Q: What does ωB97M-V//r2SCAN+rVV10 give for the reaction W(CO)6 → W(CO)5* + CO on a-Si3N4 with 4.3 NH2/nm² and 4.3 NH/nm² (in-plane cell area 1.16 nm²) (remark: not checked against measurements; its edge-sharing tetrahedra may be unusually reactive; one patch of a glass that a learned potential made; the slab has a lower form)?
A: The reaction energy (from the separated reactants to the adsorbed products) is -0.46 eV, the reaction energy (from the separated reactants to the separated products) is -0.13 eV and the desorption energy of the gaseous product is 0.33 eV.

Task: estimate the optB88-vdW//rev-vdW-DF2 result for the step SiClN(C(CH3)(NCH(CH3)2))(CH(CH3)2)(ad) → MeC(NiPr)2(ad) + SiCl(ad) at the Ni-terminated (100) face of δ-phase Ni2Si (axis convention b < a < c) (iPr-amd: N,N'-diisopropylacetamidinate) (remark: not checked against measurements).
Answer: reaction energy (each species adsorbed separately) 0.13 eV

Task: estimate the optB88-vdW//rev-vdW-DF2 result for the reaction Ti(N(CH3)2)2Cl* + AlH3Cl* → TiH(N(CH3)2)2Cl* + AlH2Cl* on Al-terminated γ-TiAl(110) (remark: this method puts whole depositions too far uphill; a bond is so stretched that an adsorbate may be little more than its pieces).
Answer: reaction energy (each species adsorbed separately) -0.17 eV

Task: estimate the optB88-vdW//rev-vdW-DF2 result for the reaction Ti(CH3CH(CH3)O)2(NH2)* → Ti(CH3CH(CH3)O)2* + NH2* on N/Ti-terminated TiN(100) (remark: this method puts whole depositions too far uphill).
Answer: reaction energy (each species adsorbed separately) 1.03 eV

Q: What does rev-vdW-DF2 give for the reaction H2O* + O* → 2 OH* on Sc/Si-terminated ScSi(010) (axes c < a < b) (remark: not checked against measurements; the program warned about an electronic state)?
A: The reaction energy (each species adsorbed separately) is -1.20 eV.

Q: What does optB88-vdW//rev-vdW-DF2 give for the H-transfer step from adsorbed SiHN(CH3)2 to the Mo(111) surface, SiHN(CH3)2* → SiN(CH3)2* + H* (remark: not checked against measurements)?
A: The reaction energy (each species adsorbed separately) is -0.25 eV.

Q: What does RPBE//rev-vdW-DF2 give for CCC* → C2* + C* on Ru/Si-terminated RuSi(110) (CsCl structure) (remark: not checked against measurements)?
A: The reaction energy (each species adsorbed separately) is 0.36 eV.

Task: estimate the rev-vdW-DF2 result for the reaction CO2* → CO* + O* on Al-terminated Al3Ta(110) (remark: not checked against measurements).
Answer: reaction energy (each species adsorbed separately) -0.76 eV